First-principles data

- amorphous In-Ga-Zn oxide (In:Ga:Zn = 2:1:3), O atom (of those within 4 Å) whose 1s level changes most at interstitial H (charge -1): LAK ΔSCF on r2SCAN geometries (remark: not checked against measurements; a learned potential made the glass; some sites aren't minima in HSE06; some sites include a lasting rearrangement of the glass; most sites probably have a lower form) 1σ spread of the O 1s core-level binding-energy shift over 28 sites 0.41 eV
- amorphous mixed oxide of indium, gallium and zinc in the atomic proportions 1:3:6, Ga atom (bonded to 4 O at 1.80 to 1.88 Å), defect-free, quenched sample 8: DFT (r2SCAN) (remark: such values missed their lab check; a learned potential made the glass) ⁷¹Ga C_Q -15.6 MHz, η (EFG) 0.42